rhombohedral CsBiS2 (R-3m, No. 166); r2SCAN+rVV10; magnetization M 0.00 Bohr magnetons per atom
Rb2AgBi (Cmcm); r2SCAN+rVV10; E_form -0.39 eV per atom
CrVO4-type TiPO4 (Cmcm, No. 63); HSE06; calculated bandgap energy 3.17 eV
tetragonal Cu2WSe4 (I-42m, No. 121); r2SCAN+rVV10; volumetric mass density 6.33 g/cm3; energy of cohesion 4.29 eV per atom
trigonal AgBiHgI6 (P312, No. 149); r2SCAN+rVV10; magnetization M 0.00 Bohr magnetons per atom
cubic Zr2MoRu (Fm-3m, No. 225); phonons alone in PBEsol, at 300 K; 300 K mean free path of conduction electrons 6.3 nm
cubic LiBeGe (F-43m, No. 216); PBEsol; E_form -0.04 eV per atom
tetragonal LuCoC (P4_2/mmc, No. 131); r2SCAN; volumetric mass density 9.54 g/cm3; Fermi-level density of states 0.39 per eV per atom
half-Heusler TaIrGe; PBE; volumetric mass density 13.56 g/cm3; formation energy ΔE_cp relative to the most competing phases -150 meV per atom; energy of cohesion 7.00 eV per atom
InTi4N3 (R-3m); r2SCAN; E_form -1.57 eV per atom
orthorhombic H2O (Ibam, No. 72); r2SCAN+rVV10; E_form -0.98 eV per atom; vs experiment: H2O (ice, P63/mmc): formation enthalpy = -292.72 kJ/mol (298 K)
CsHS (P4/nmm); r2SCAN+rVV10; volumetric mass density 3.58 g/cm3; formation energy ΔE_cp relative to the most competing phases 20 meV per atom; energy of cohesion 3.02 eV per atom
rhombohedral CaZrO3 (R3c, No. 161); r2SCAN; magnetization M 0.00 Bohr magnetons per atom
BaAl6Ge2 (P4/mmm); r2SCAN; magnetization M 0.00 Bohr magnetons per atom
γ-SnF2; the Bethe-Salpeter equation (on r2SCAN's bands); BSE binding energy of the lowest singlet exciton 0.799 eV; energy of the first bright exciton relative to the lowest singlet exciton 38 meV; energy of the first non-dark singlet exciton relative to the lowest singlet 38 meV; exciton singlet–triplet splitting 995.8 meV
orthorhombic Ba2CaBr6 (Immm, No. 71); r2SCAN; volume 35.6 Å^3/atom
monocelsian (BaAl2Si2O8); r2SCAN; static dielectric constant ε_0 7.2; vs experiment: static permittivity = 6.5 (celsian, ceramic)
orthorhombic SbSeCl (Pnma, No. 62); r2SCAN+rVV10; E_form -0.66 eV per atom
trigonal SrCdSbH (P3m1, No. 156); r2SCAN (remark: without LO-TO splitting); highest-frequency Γ mode without LO–TO splitting 1168 1/cm
Cd5SbTe4 (I-4m2); r2SCAN+rVV10; volume 34.4 Å^3/atom
L11 PtAg (R-3m); r2SCAN; E_form -0.08 eV per atom
orthorhombic Ho3Ru2Ge3 (Cmcm, No. 63); r2SCAN+rVV10; volumetric mass density 9.77 g/cm3; formation energy ΔE_cp relative to the most competing phases -8 meV per atom; Fermi-level density of states 0.37 per eV per atom
cubic Ba2ZnF6 (Fm-3m, No. 225); HSE06; volume 15.3 Å^3/atom
orthorhombic Y3GaS6 (Cmc2_1, No. 36); r2SCAN, for one domain at 0 K; magnitude of the longitudinal piezoelectric coefficient d_33 along c 1.4 pC/N
hexagonal BaPt (P6_3/mmc, No. 194); r2SCAN+rVV10; E_form -0.85 eV per atom
cubic BaTaO3 (Pm-3m, No. 221); PBEsol; magnetization M 0.00 Bohr magnetons per atom
LiBaAgSe2 (P3m1); G0W0 with spin-orbit coupling; calculated bandgap energy 2.43 eV
RbLaO2 (R-3m); a calculation of effective masses (r2SCAN on HSE06's structure, without spin-orbit coupling); average hole effective mass (r2SCAN) 2.11 m_0; m*_DOS,e 1.53 m_0; electron effective mass in the lightest direction 0.64 m_0; electron effective mass in the heaviest direction 0.73 m_0; vertical energy gap from the conduction band edge to the next band up 2.04 eV; valence-band DOS effective mass 8.20 m_0
tetragonal SrAl2Se4 (I422, No. 97), temperature: 300; r2SCAN; lattice contribution to the thermal conductivity at room temperature, maximized over direction (Boltzmann equation, r2SCAN functional) 4.19 W/m-K; direction-averaged phonon thermal conductivity of the isotopically pure crystal at room temperature from the Boltzmann transport equation with r2SCAN 2.20 W/m-K; Γ_4ph/Γ_total of heat-carrying phonons at room temperature (r2SCAN, BTE) 11 %; Λ at κ_cum/κ_L = 0.5 (r2SCAN phonon BTE, 300 K) 11.6 nm
tetragonal RbIr2As4 (I4/mmm, No. 139); a learned potential, on a structure that the potential relaxed and DFT didn't; volume after relaxation with a machine-learning interatomic potential instead of DFT 22.92 Å^3/atom; MLFF formation energy E_form of the MLFF-optimised structure without DFT re-optimisation -0.180 eV per atom; machine-learned force field energy above the hull of competing phases (MLFF-optimised geometry, not optimised by DFT) 335 meV per atom
tetragonal TlPb2Te2Br (I4/mmm, No. 139); r2SCAN; electronic dielectric constant 14.34
PdCd3 (I4/mmm); r2SCAN; volume 18.6 Å^3/atom